Ti-doped InGaZnO4 (R3m, 25% of Zn sites substituted, 3.1×10²¹ cm⁻³) (periodically doped crystal, Ga and Zn segregated by layer, neutral dopants, cell held at the pristine r2SCAN size and shape, no spin-orbit interaction) was studied in HSE06 on r²SCAN geometries (remark: not checked against measurements; dopant states pin the Fermi level, so the carrier count is an estimate), where its shift of the conduction band edge on doping (aligned at the host's cores) equals -0.253 eV, its spectral weight kept by the conduction band edge equals 97 %, its share of the conduction band edge on Ti equals 1.1 % and its spin splitting of the conduction band edge (minority minus majority) equals 0.014 eV.
Within TASK on r²SCAN geometries, 3C-SiC (F-43m) with Sn on 3.12% of the C sites (1.5×10²¹ cm⁻³) (periodic array of neutral dopants, at the undoped r2SCAN lattice, no spin-orbit coupling) (remark: not checked against measurements) is found to have a shift of the conduction band edge on doping (aligned at the host's cores) of -0.033 eV, a spectral weight kept by the conduction band edge of 95 % and a share of the conduction band edge on Sn of 3.7 %.
Within HSE06 on r²SCAN geometries, Zr-doped InGaZnO4 (R3m, 25% of Zn sites substituted, 3.1×10²¹ cm⁻³) (periodically doped crystal, Ga and Zn segregated by layer, neutral dopants, cell held at the pristine r2SCAN size and shape, no spin-orbit interaction) (remark: not checked against measurements) is found to have a shift of the conduction band edge on doping (aligned at the host's cores) of -0.560 eV, a spectral weight kept by the conduction band edge of 95 % and a share of the conduction band edge on Zr of 1.6 %.
F-43m 3C-SiC with In impurities filling 3.7% of the Si sites (N_In = 1.8×10²¹ cm⁻³) (without spin-orbit coupling, periodic arrangement of neutral dopant atoms, undoped bulk r2SCAN cell dimensions) was studied in LAK on r²SCAN geometries (remark: not checked against measurements; its carriers are neither clearly free nor bound), where its shift of the conduction band edge on doping (aligned at the host's cores) equals 0.093 eV, its spectral weight kept by the conduction band edge equals 97 %, its share of the conduction band edge on In equals 3.6 % and its spin splitting of the conduction band edge (minority minus majority) equals -0.002 eV.